First-principles data

1. MoCrB₂ in I4₁md: DFT-r2SCAN largest local moment 1.08 μ_B, saturation magnetic polarisation J_s 0.00 T, magnitude of the spin polarisation P at the Fermi energy 0.00 %, energy by which FM order is favored over the best competing order -30 meV per magnetic atom
2. Fe₃Ni₃B₂ in P2₁: r2SCAN+rVV10 largest local moment 2.57 μ_B, saturation magnetic polarisation J_s 1.26 T, magnitude of the spin polarisation P at the Fermi energy 36 %, energy by which FM order is favored over the best competing order 44 meV per magnetic atom
3. LaGd₁₅Bi₁₆O₄₈ in R3: DFT-r2SCAN (remark: the magnetic order is undecided) largest local moment 6.85 μ_B, saturation magnetic polarisation J_s 0.06 T, energy by which FM order is favored over the best competing order -3 meV per magnetic atom
4. Cd24Zn7RuO32 in Cm: DFT-r2SCAN (remark: the magnetic order is undecided) largest local moment 2.78 μ_B, saturation magnetic polarisation J_s 0.00 T, magnitude of the spin polarisation P at the Fermi energy 0.00 %, energy by which FM order is favored over the best competing order -1 meV per magnetic atom
5. GdV₂O₄ in Pnma: r2SCAN+rVV10 largest local moment 6.83 μ_B, saturation magnetic polarisation J_s 0.00 T, energy by which FM order is favored over the best competing order -58 meV per magnetic atom
6. Ba12V4O19 in C2/m: DFT-r2SCAN (remark: the magnetic order is undecided) largest local moment 0.85 μ_B, saturation magnetic polarisation J_s 0.07 T, magnitude of the spin polarisation P at the Fermi energy 100 %, energy by which FM order is favored over the best competing order 1 meV per magnetic atom
7. Zr₁₅TaO₃₂ in P1: PBE0 (remark: the magnetic order is undecided) largest local moment 0.35 μ_B, saturation magnetic polarisation J_s 0.02 T
8. LiMoO₃ in Cc: r2SCAN+U (remark: the magnetic order is undecided) largest local moment 0.49 μ_B, saturation magnetic polarisation J_s 0.00 T, energy by which FM order is favored over the best competing order 0.0 meV per magnetic atom